Calculated properties

AgGaAl6 intermetallic (P-6m2); DFT-PBEsol; phonon-limited electrical resistivity at 300 K in the lowest-resistivity direction 6.95 micro-ohm cm; ρ_max/ρ_min over crystal directions 1.32; resistivity of a square wire of width 8 nm at 300 K 13.2 micro-ohm cm
KSrCu2P2 (potassium strontium copper phosphide) (P-3m1); DFT-PBEsol; phonon-limited electrical resistivity at 300 K in the lowest-resistivity direction 10.01 micro-ohm cm; ρ_max/ρ_min over crystal directions 2033.77; phonon-limited electrical resistivity at 77 K from the Ziman formula 1.78 micro-ohm cm; relative temperature coefficient of the electron-phonon resistivity, d(ln ρ)/dT, at 300 K 0.39 % per K; Drude scattering time τ at 300 K 24.2 fs; plasma frequency (PBEsol) 3.67 eV
beta-ZrSi (Cmcm); DFT-PBEsol; phonon-limited electrical resistivity at 300 K in the lowest-resistivity direction 10.87 micro-ohm cm; ρ_max/ρ_min over crystal directions 1.24; resistivity of a square wire of width 8 nm at 300 K 33.2 micro-ohm cm
NbW intermetallic (P4/nmm); DFT-r2SCAN; phonon-limited electrical resistivity at 300 K in the lowest-resistivity direction 5.20 micro-ohm cm; ρ_max/ρ_min over crystal directions 1.16; phonon-limited resistivity at 77 K from the Ziman formula (r2SCAN) 0.69 micro-ohm cm; temperature coefficient of resistivity (TCR) due to electron-phonon scattering at 300 K, calculated with r2SCAN 0.37 % per K; Drude momentum relaxation time at T = 300 K calculated with r²SCAN 15.1 fs; Drude plasma frequency calculated with r2SCAN 7.72 eV
1T-NiTe2; DFT-r2SCAN; phonon-limited electrical resistivity at 300 K in the lowest-resistivity direction 25.40 micro-ohm cm
CaNi2Zn3 intermetallic (P6/mmm); DFT-r2SCAN; phonon-limited electrical resistivity at 300 K in the lowest-resistivity direction 6.77 micro-ohm cm; ρ_max/ρ_min over crystal directions 2.63; phonon-limited resistivity at 77 K from the Ziman formula (r2SCAN) 1.99 micro-ohm cm; temperature coefficient of resistivity (TCR) due to electron-phonon scattering at 300 K, calculated with r2SCAN 0.356 % per K; Drude momentum relaxation time at T = 300 K calculated with r²SCAN 13.2 fs; Drude plasma frequency calculated with r2SCAN 5.66 eV
CsCl-type LuCd; DFT-PBEsol; phonon-limited electrical resistivity at 300 K in the lowest-resistivity direction 18.84 micro-ohm cm; ρ_max/ρ_min over crystal directions 1.00; phonon-limited electrical resistivity at 77 K from the Ziman formula 3.91 micro-ohm cm; relative temperature coefficient of the electron-phonon resistivity, d(ln ρ)/dT, at 300 K 0.34 % per K; Drude scattering time τ at 300 K 11.1 fs; plasma frequency (PBEsol) 4.84 eV
YZn2Al (Fm-3m); DFT-PBEsol; phonon-limited electrical resistivity at 300 K in the lowest-resistivity direction 23.18 micro-ohm cm; ρ_max/ρ_min over crystal directions 1.00; phonon-limited electrical resistivity at 77 K from the Ziman formula 4.68 micro-ohm cm; relative temperature coefficient of the electron-phonon resistivity, d(ln ρ)/dT, at 300 K 0.35 % per K; Drude scattering time τ at 300 K 10.7 fs; plasma frequency (PBEsol) 4.45 eV
PtOsO4 (platinum osmium oxide) (Cmmm); DFT-PBEsol; phonon-limited electrical resistivity at 300 K in the lowest-resistivity direction 64.80 micro-ohm cm; ρ_max/ρ_min over crystal directions 2.94; phonon-limited electrical resistivity at 77 K from the Ziman formula 9.54 micro-ohm cm; relative temperature coefficient of the electron-phonon resistivity, d(ln ρ)/dT, at 300 K 0.414 % per K; Drude scattering time τ at 300 K 5.8 fs; plasma frequency (PBEsol) 3.02 eV
β-ThSi2; DFT-PBEsol; phonon-limited electrical resistivity at 300 K in the lowest-resistivity direction 11.38 micro-ohm cm; ρ_max/ρ_min over crystal directions 1.64; phonon-limited electrical resistivity at 77 K from the Ziman formula 1.68 micro-ohm cm; relative temperature coefficient of the electron-phonon resistivity, d(ln ρ)/dT, at 300 K 0.39 % per K; Drude scattering time τ at 300 K 12.9 fs; plasma frequency (PBEsol) 5.38 eV
Zr2SnC MAX phase; DFT-PBEsol; phonon-limited electrical resistivity at 300 K in the lowest-resistivity direction 14.62 micro-ohm cm; ρ_max/ρ_min over crystal directions 1.79; phonon-limited electrical resistivity at 77 K from the Ziman formula 2.37 micro-ohm cm; relative temperature coefficient of the electron-phonon resistivity, d(ln ρ)/dT, at 300 K 0.39 % per K; Drude scattering time τ at 300 K 12.8 fs; plasma frequency (PBEsol) 4.72 eV
SrPd2Ge2 (strontium palladium germanide) (I4/mmm); DFT-r2SCAN; phonon-limited electrical resistivity at 300 K in the lowest-resistivity direction 24.75 micro-ohm cm; ρ_max/ρ_min over crystal directions 1.40; phonon-limited resistivity at 77 K from the Ziman formula (r2SCAN) 6.39 micro-ohm cm; temperature coefficient of resistivity (TCR) due to electron-phonon scattering at 300 K, calculated with r2SCAN 0.345 % per K; Drude momentum relaxation time at T = 300 K calculated with r²SCAN 5.4 fs; Drude plasma frequency calculated with r2SCAN 5.43 eV